Calculated properties

crystal & system & method & remark & E$_{seg}$,min (from a substitutional site in bulk CoSi, negative if bound) [eV] \\
\hline
B_Si substitutional defect at the coincidence-site interface of B20-type CoSi(001) and Ti-terminated TiN(111) & one solute atom per 1.15 nm², matched at 6:15 surface cells, rotated by 0°, TiN strained by 1.5% and -2.4% & r²SCAN & not checked against measurements; an idealized interface, with no sites tried inside the TiN; the host has moments that may be an artifact; the interface was relaxed in a higher electronic state & -1.21 \\
Al substituting for Co at the coincidence interface of B20 CoSi(001) with O-terminated α-quartz SiO2(0001) & one solute atom per 1.54 nm², matched at 8:7 surface cells, rotated by 0°, SiO2 strained by 2.9% and 1.8% & RPBE & not checked against measurements; an idealized interface, with no sites tried inside the SiO2; the partner has distorted; the host has moments that may be an artifact; the interface was relaxed in a higher electronic state & -2.47 \\